Calculated properties

| Crystal | Symmetry | Functional | Lattice constant a [Å] | Lattice constant b [Å] | Lattice constant c [Å] | Density [g/cm³] | Mean distance to the nearest neighbour [Å] |
|---|---|---|---|---|---|---|---|
| orthorhombic W2SO9 | Cmmm, orthorhombic | PBE | 7.288 | 11.71 | 3.769 | 5.613 | 1.779 |